Formula  Symmetry  System  Theory  Remark  Result
ordered Sn$_{0.5}$Si$_{0.5}$O$_{2}$  Cmmm  -1.5% (100) biaxial strain  HSE06@PBE  -  calculated smallest direct gap 4.291 eV
Ta$_{3}$VO$_{10}$  Pm  (001) in-plane biaxial strain of +3.6%, no out-of-plane cell relaxation  LDA  doubtful  hole mass (harmonic mean over directions) 3.040 m_e; energy relative to the unstrained cell 42.02 meV/atom
Mg$_{3}$H$_{4}$O$_{5}$  P-3m1  uniaxially strained by +2% along [1-100], zero transverse strain  PBE0@PBE  -  calculated smallest direct gap 6.620 eV
ZrTa$_{3}$WC$_{5}$  Cm  +0.75% (010) biaxial strain  MACE-MPA-0 (machine-learned potential)  -  volume 11.5 Å³ per atom